Compound & Case & Theory & Remark & O-H stretching mode frequency (harmonic) [1/cm] & d(O–H) [Å] & Bader charge of H [e] \\
\hline
hydrogen interstitial defect in amorphous In-Sn-Zn oxide of metal composition In:Sn:Zn = 4:1:1 & charge -1, H bonded to an O whose In neighbours lie at 2.12 and 2.22 Å, next O at 1.55 Å from the H & DFT-r2SCAN & a learned potential made the glass; this method's wavenumbers just missed their lab check & 3144 & 0.990 & 0.61 \\